## third intermediate in the aqueous cleavage of the Si-N bond of Si(NH2)2F-NHSiH3 (a cluster model of silicon nitride) by water, 4 further explicit waters, in pure water, associative path; at this point: adduct
ωB97M-V/SMD//B3LYP-D4 results
Si-N Wiberg bond order (bond to the leaving group): 0.76
partial charge on the central Si from IAO population analysis: 1.81 e
IAO charge on the leaving N: -1.19 e
WBI of the newly formed Si–O bond: 0.66

## WSi2 in I4/mmm, (112) surface, outer planes as cut: Si/Si/W/Si at depths of 0.0/0.7/1.3/2.0 Å, axes: 3.2 × 3.2 × 7.9 Å
optB88-vdW//rev-vdW-DF2 results
remark: not checked against measurements
work function φ: 4.7 eV
experimental value: WSi2 (I4/mmm): work function = 4.7 eV (approximate mid-value of reported values)

## nitrogen-on-oxygen substitutional defect in InGaZnO₄ (amorphous, low density, 5.53 g/cm³), oxygen site, original nearest neighbors: Ga 1.86 Å, Zn 1.96 Å, In 2.11 Å
r²SCAN results
remark: a learned potential made the glass; not checked against measurements, and a related check on crystals missed; the RPA puts such levels lower in energy; one site in one model
transition level (1-/1+) below Ec: 0.70 eV

## gas-phase conversion of HfCl₄ to Hf(SiH₃)Cl₃ via silylation by SiH₄ with release of HCl
transition-state theory with Eckart tunneling on ωB97M-V//ωB97X-D3(BJ) results
remark: not checked against measurements
log10 of the high-pressure-limit rate constant (cm³ molecule⁻¹ s⁻¹) at 100 °C: -41.2
log10 of the high-pressure-limit rate constant (cm³ molecule⁻¹ s⁻¹) at 200 °C: -35.0
log10 of the high-pressure-limit rate constant (cm³ molecule⁻¹ s⁻¹) at 300 °C: -31.0
log10 of the high-pressure-limit rate constant (cm³ molecule⁻¹ s⁻¹) at 400 °C: -28.1

## disordered RuO2 layer on Ru(0001), with 3.8 OH per nm² (a model of ruthenium's native oxide) versus amorphous SiO2 with 4.1 OH per nm², initial uptake of HfCl4 after the inhibitor (dimethylamino)trimethylsilane (100 Pa; a layer with a one-molecule gap in each cell wherever it stays), gas-phase precursor at a pressure of 10 Pa
transition-state theory on optB88-vdW//r²SCAN+rVV10 (no better than guessing on published processes) results
remark: r2SCAN+rVV10 missed its lab check on sticking probabilities; first steps on ideal surfaces, not a film's selectivity; one patch of a glass that a learned potential made; the slab has a lower form; this approach missed its lab check on selectivity; uptake on SiO2 may be too high; uptake on oxidised Ru is rough
log₁₀(r(oxidised Ru)/r(SiO₂)), T = 150 °C: 0.4
log₁₀(r(oxidised Ru)/r(SiO₂)), T = 250 °C: 1.0

## wurtzite AlN with Lu on 8.33% of the cation sites, (0001) film at -3% biaxial strain, one quasi-random Al44Lu4N48 cell, uniform polarization reversal through the layered hexagonal structure
r²SCAN+rVV10 results
remark: this method missed its lab check; real films switch at far lower fields
homogeneous-switching coercive field from the path's steepest slope, forward: 51.2 MV/cm
intrinsic Ec from the steepest slope of the path (backward): 51.1 MV/cm

## an isolated pair of neutral Sc and Rb atoms, lowest electronic state found, relative to the separate atoms
scalar-relativistic MP2 results
remark: not checked against measurements
interaction potential at an internuclear distance of 0.9 Å: 207.8 eV
interaction potential at an internuclear distance of 1 Å: 137.0 eV
interaction potential at an internuclear distance of 1.1 Å: 93.88 eV
interaction potential at an internuclear distance of 1.2 Å: 64.91 eV
interaction potential at an internuclear distance of 1.3 Å: 45.39 eV
interaction potential at an internuclear distance of 1.4 Å: 31.99 eV

## the reaction Si2Cl6* → SiCl2SiCl3* + Cl* on Si-terminated TiSi(210) (axes b < c < a)
rev-vdW-DF2 results
remark: DFT didn't follow the whole path; the saddle is mainly another motion than the bond's breaking
length of the breaking Si-Cl bond in the transition state: 2.29 Å
rigid-slab imaginary frequency at the first-order saddle point, given as a positive number: 28 cm-1
q_Bader(ads) at the TS: -0.75 e
ZPVE correction to the forward barrier height: -0.03 eV

## GeO2 on Ge(111), mean line of the regular Ge atoms inside the Ge in a stack
PBEsol on HSE06 geometries results
remark: one small model of the interface
RMS deviation of per-atom initial-state Ge 2p shifts from their mean: 0.04 eV

## amorphous indium gallium zinc oxide with an atomic ratio of In:Ga:Zn = 4:2:3, O atom (bonded to 3 In; to 4 In without the defect; 2.80 Å from the defect) at an O vacancy (charge +2; the missing O was bonded to 2 In, 1 Ga and 1 Zn; nearest metals Ga at 2.1 Å, In at 2.4 Å, In at 2.5 Å, Zn at 2.7 Å and In at 3.0 Å)
HSE06 on r²SCAN geometries results
remark: such values missed their lab check; a learned potential made the glass
nuclear quadrupole coupling constant C_Q of ¹⁷O: 5.13 MHz

## reaction Mo(CH3NCH2)(N(CH3)2)3* → Mo(N(CH3)2)3* + CH3NCH2* on Si-terminated Mo3Si(110)
harmonic transition-state theory on RPBE//rev-vdW-DF2 results
log10 of the forward rate coefficient in s⁻¹ at 200 °C: 12.1
log10 of the forward rate coefficient in s⁻¹ at 300 °C: 12.3
log10 of the forward rate coefficient in s⁻¹ at 400 °C: 12.4
lg(k_rev/s⁻¹) at 300 °C, site-normalised, unit coverages: 3.6

## ordered ZnSe₀.₂₅S₀.₇₅ in P4̄3m, no. 215, substitutional As on the Se site, alloy with ordered site occupancies
DD-RSH-CAM results
remark: this method missed its lab check on levels
zero-phonon energy for electron capture at a centre of charge 0: 2.35 eV
lattice relaxation energy for electron capture by the 0 charge state: 0.55 eV
mean phonon energy Eph for capture of an electron by the 0 charge state: 27 meV
S (Huang–Rhys, lower bound) for e⁻ capture at q = 0: 20.1
classical barrier height Eb for radiationless electron capture at defect charge 0: 1.49 eV
peak emission energy Eem for electron capture at charge 0 (if radiative): 1.81 eV

## polar orthorhombic Hf₀.₅Zr₀.₅O₂ (space group 29) with cation-site Fe at 12.5% and compensating O vacancies on 3.12% of the O sublattice, unstressed, disorder represented by a single Hf₁₄Zr₁₄Fe₄O₆₂ quasirandom cell
r²SCAN results
remark: not checked against measurements
BH: 179 GPa
VRH shear modulus: 84 GPa

## wurtzite AlN co-doped with Ga (16.7% of cation sites) and La (16.7% of cation sites), unstressed, disorder represented by a single Al₃₂Ga₈La₈N₄₈ quasirandom cell
r²SCAN+rVV10 results
Q_Bader(Al), mean: 2.48 e
Q_Bader(Ga), mean: 1.61 e
Q_Bader(La), mean: 1.81 e
Q_Bader(N), mean: -2.23 e

## surface reaction CH₃C(C)CHC(CH₂)CH₃(ads) + O(ads) → CH₃C(C)CHC(CH)CH₃(ads) + OH(ads) on Ru(0001)
harmonic transition-state theory on rev-vdW-DF2 results
remark: this method missed its lab check on barriers
lg(kf/s⁻¹) at 200 °C, site-normalised, unit coverages: -1.6
lg(kf/s⁻¹) at 300 °C, site-normalised, unit coverages: 1.0
lg(kf/s⁻¹) at 400 °C, site-normalised, unit coverages: 2.9
lg(k_rev/s⁻¹) at 300 °C, site-normalised, unit coverages: 2.2

## a-In-Ga-O (cation ratio In:Ga = 1:1), O atom (bonded to 2 In and 1 Ga; 2.67 Å from the defect) at interstitial H (charge +1; as a hydroxyl; nearest metals Ga at 2.4 Å, In at 2.6 Å, In at 2.6 Å, In at 2.9 Å and In at 3.2 Å)
LAK on r²SCAN geometries results
remark: such values missed their lab check; a learned potential made the glass
nuclear quadrupole coupling constant C_Q of ¹⁷O: 5.94 MHz

## reconstruction of the clean β-phase Ga₂O₃ (010) face, after HCl adsorption (7.3 molecules nm⁻²), 1.37 nm² surface cell
r²SCAN+rVV10 results
remark: a rebuilt layer, which a real surface needn't reach
mean QTAIM (Bader) atomic charge of added Cl bonded to 1 Ga: -0.60 e
d_Cl-Ga (avg.), added Cl bound to 1 Ga: 2.175 Å

## reaction I2* → 2 I* on Al-terminated γ-TiAl(110)
r²SCAN+rVV10//rev-vdW-DF2 results
remark: the same calculation in rev-vdW-DF2 missed its lab check; the saddle is mainly another motion than the bond's breaking; the slab's lower magnetic state isn't used
forward activation barrier from the adsorbed reactant: 0.19 eV
Ea,app (from the gas-phase reactant): -1.14 eV

## (0001) surface of graphite, one impact of a neutral 5 eV Ar atom, 60° off-normal incidence, aimed along a line 1.74 Å from one top-layer C atom and 1.03 Å from another, substrate temperature 0 K
RPBE molecular dynamics results
remark: not checked against measurements; the slab relaxed to another structure in this functional; one trajectory, not a mean
kinetic energy Ek of Ar after scattering from the surface: 3.72 eV
energy ratio E1/E0 of the scattered Ar projectile: 74.5 %

## the aqueous cleavage of the Si-N bond of SiF3-N(SiH3)2 (a cluster model of silicon nitride) by water, 3 further explicit waters, in pure water, an alternative to the lowest path found, associative path
LC-ωPBE-D3(BJ)/SMD//B3LYP-D4 results
remark: this method missed its lab check; ωB97M-V's Si-N barriers are far below those from measured etch rates
activation free energy at 25 °C (largest rise from the reactants or any earlier minimum): 34.5 kJ/mol

## wurtzite-type GaN with boron substituted on 6.25% of the cation sites, unstressed, disorder represented by a single Ga₄₅B₃N₄₈ quasirandom cell
HSE06 results
remark: not checked against measurements
squared thickness-mode coupling factor k_t²: 1.2 %

## gaseous 4-FC6H4NH2, name: 4-fluoroaniline
CCSD(T)//ωB97X-D3(BJ) results
IP_vert: 8.12 eV
adiabatic IE: 7.74 eV

## gas-phase dipolar dissociation e⁻ + FeCl₂(CO) → FeCl₂⁻ + CO⁺ + e⁻
CCSD(T)//ωB97X-D3(BJ) results
remark: not checked against measurements
thermochemical threshold at 0 K: 12.56 eV

## Al(N(CH3)2)2(acac) adsorbed on Al-terminated RuAl(100), acac: acetylacetonate
r²SCAN+rVV10//rev-vdW-DF2 results
remark: the same calculation in rev-vdW-DF2 missed its lab check
adsorption energy E_ads (negative = bound): -3.45 eV
E_f [Al(s)/CH₄(g)/H₂O(g)/NH₃(g)/H₂(g) references]: 4.44 eV